Simulation summary

WMoSeTe3 [P3m1], neutral Te vacancy (site 3 of 3), 24-atom cell, from the pure elements by PBE (remark: doubtful: it includes the strain energy of another functional's geometry) → formation energy 2.0 eV
SnGe [P63mc], neutral Sn-on-Ge antisite, 36-atom cell, Ge-rich by PBE → formation energy 0.0 eV
CdZn5Te6 [P1], neutral V_Te (site 3 of 6), 24-atom cell, from the pure elements by PET-MAD-S 1.6+D3(BJ) (machine-learned potential) → formation energy 3.7 eV
HfZr2N3 [P21/m], neutral V_N (next to 2 Hf and 4 Zr), 24-atom cell, from the pure elements by r²SCAN (remark: doubtful: it includes the strain energy of another functional's geometry) → formation energy 3.7 eV
Zr2S3Se [P3m1], neutral S vacancy (site 2 of 3), 24-atom cell, from the pure elements by PBE+D3(BJ) → formation energy 4.0 eV
K3Ta2NbO9 [P-3m1], neutral V_O (next to 2 Ta), 30-atom cell, from the pure elements by PBE → formation energy 5.5 eV
Ag9Ga2Sn [P-3], neutral Sn-on-Ga antisite, 36-atom cell, from the pure elements by MACE-MPA-0 (machine-learned potential) → formation energy 0.0 eV
Ge3Si [Cm], neutral V_Ge (site 3 of 9), 36-atom cell, Ge-rich by PBE → formation energy 2.9 eV
SrMg2FeH8 [P-3m1], neutral Fe_Mg, 36-atom cell, from the pure elements by PBE → formation energy 2.4 eV
V6Ni16Si7 G-phase, neutral Vac_Si (site 2 of 2), 29-atom cell, from the pure elements by PBE → formation energy 2.5 eV
MgTaNbO6 [P-421m], neutral Nb_Ta, 36-atom cell, from the pure elements by PBE (remark: doubtful: it includes the strain energy of another functional's geometry) → formation energy 0.5 eV
awaruite (Ni3Fe), neutral V_Ni, 32-atom cell, Ni-rich by PBEsol → formation energy 1.9 eV
ScInAl2O6 [R3], neutral Al_Sc, 40-atom cell, from the pure elements by SevenNet-0 (machine-learned potential) → formation energy 1.7 eV
CSi7 [Amm2], neutral V_Si (site 2 of 5), 32-atom cell, C-rich by PET-MAD-S 1.6 (machine-learned potential) → formation energy 2.1 eV
C3Si [P-4m2], neutral Si-on-C antisite (next to 2 C and 2 Si), under +1% of biaxial strain in the (001) plane, 32-atom cell, Si-rich by PBEsol → formation energy 3.4 eV
zinc-blende HgSe, neutral Hg_Se, 32-atom cell, Hg-rich by r2SCAN+rVV10 (remark: doubtful: it includes the strain energy of another functional's geometry) → formation energy 1.9 eV